DFT results

TeZn (P6₄22), Ge-on-Te substitution (Ge_Te), substituted fraction x = 1/12
functional: DFT-r2SCAN
theoretical largest Eg near the Fermi energy: 0.726 eV
theoretical energy gap between occupied and unoccupied states: 0.000 eV
lab value: undoped TeZn (zinc blende, F-43m): band gap = 2.25 eV

Ag₂CuTe₄V (P-42m)
functional: HISS
theoretical largest Eg near the Fermi energy: 1.389 eV
theoretical energy gap between occupied and unoccupied states: 1.389 eV